Computed values

Si3CGe2 (#156), Ga_Si (next to 3 C and 1 Ge), under +2.25% of biaxial strain in the (0001) plane (on the ordered crystal's own axes), 8.33% Ga by GFN1-xTB (tight binding) -> density of states within about 0.4 eV of the Fermi energy 0.161 states/eV per atom
ZrTa2C3 (#164), Sc_Ta, 1 in 8 by GGA-PBE -> density of states within about 0.4 eV of the Fermi energy 0.261 states/eV per atom